DFT results

When As_Sb in AlPd2Ti2Sb in I-42d, No. 122 (in the growth limit that most favours this defect) is calculated with r²SCAN with HSE06 band edges, the defect formation energy E^f for a mid-gap Fermi level is 1.40 eV.

We ran r2SCAN on the (001) facet of PtB (platinum monoboride) in I4/mmm, No. 139 (terminated by B over 2 Pt) and found that its surface relaxation Δz of the outer B atoms (relative to the slab center, outward positive) is -0.13 angstrom.

When Se on P's site in CaP in P-62m (site 4h at 1/3 2/3 0.2) is calculated with r²SCAN with HSE06 band edges (remark: further charges may be stable), the number of unpaired electrons per defect of charge 0 is 1 and the number of unpaired electrons per defect of charge -1 is 0.00.

We ran r2SCAN on the (Sn_Si + Li_i) complex in diamond cubic silicon and found that its binding energy Eb for Sn_Si[0] + Li_i[+1] -> (Sn_Si–Li_i)[+1] (energy released on pairing) is 0.06 eV.